DFT results

- α-cristobalite SiO2(101) surface with 4.9 single silanol groups per nm², band of the symmetric Al-O stretch of OH bonded to Al (mixed with the Al-O stretch of O bonded to Al and Si; bend of OH bonded to Al; one mode per cell) at the reacting site before the step Al-O-H* + Hf(NMe2)4 → Al-O-Hf(NMe2)3* + HNMe2 (earlier: AlMe3 monomer binds at O-H and loses Me as CH4, then H2O replaces the grafted group's Me with OH, releasing CH4 (twice)), 1.6 nm² cell: r²SCAN+rVV10 (remark: less sure, as it couples to atoms that were held) share of the assigned vibration in the band 34 %
- amorphous InGaZnO4 with 6.9 OH per nm², band of the bend of OH bonded to Ga and In (the highest in wavenumber of 4 such; one mode per cell) at the reacting site before the step O-SiH2(NEt2)* + H2O → O-SiH2(OH)* + HNEt2 (earlier: SiH2(NEt2)2 binds at O-H and loses NEt2 as HNEt2), 1.2 nm² cell: r²SCAN+rVV10 (remark: one small patch, and a learned potential made the glass) share of the assigned vibration in the band 64 %
- bare Ru(0001), band of the symmetric stretch of H bonded to Ru and Si (mixed with the antisymmetric stretch of H bonded to Ru and Si; 2 modes per cell) at the reacting site before the step SiH2Cl* → SiH2* + Cl* (earlier: SiH2Cl2 dissociates at its bond to Cl), 1.0 nm² cell: r²SCAN+rVV10 (remark: two H had left the Si atom beforehand, which the equation doesn't show) share of the assigned vibration in the band 67 %
- Si(001)-(2×1) slab with the remaining surface sites passivated by hydrogen, band of the umbrella of GeH3 bonded to Ge (mixed with the umbrella of GeH3 bonded to Si; one mode per cell) at the reacting site after the step Ge2H6(g) → GeH3* + GeH3* (at the two atoms of one dimer (bare Si and bare Ge)), 2.4 nm² cell: r²SCAN+rVV10 (remark: the product may have lower forms) share of the assigned vibration in the band 66 %
- uncovered (111) face of iridium, band of the skeletal bend at CH bonded to two C and Ir (mixed with the rock of CH3 bonded to Pt; skeletal bend at Pt bonded to four C and three Ir; the higher in wavenumber of 2 such; one mode per cell) at the reacting site after the step Pt(MeCp)Me3 → Pt(MeCp)Me2* + Me*, 1.0 nm² cell: r²SCAN+rVV10 (remark: other bonds also changed, which the equation doesn't show; the product may have lower forms) share of the assigned vibration in the band 32 %
- β-Si3N4(0001) (NH2: 6.0 nm⁻², NH: 6.0 nm⁻²), band of the twist of NH2 bonded to Hf and Si (mixed with the wag of NH2 bonded to Hf and Si; the higher in wavenumber of 2 such; one mode per cell) at the reacting site before the step N-HfCl(NH2)2* + NH3 → N-Hf(NH2)3* + HCl (earlier: HfCl4 binds at N-H and loses Cl as HCl, then NH3 replaces the grafted group's Cl with NH2, releasing HCl (twice)), 1.5 nm² cell: r²SCAN+rVV10 share of the assigned vibration in the band 46 %